compound & symmetry & system & theory & shortest B-As distance (among the unstrained crystal's neighbours, at the highest stress) [Å] & longest B-As distance (among the unstrained crystal's neighbours, at the highest stress) [Å] \\
\hline
BAs & F-43m & under a constant hydrostatic pressure of 4 GPa, in tension along [100], other stresses relaxed, stress and strain counted from the hydrostatic state & DFT (r2SCAN) & 2.27 & 2.27 \\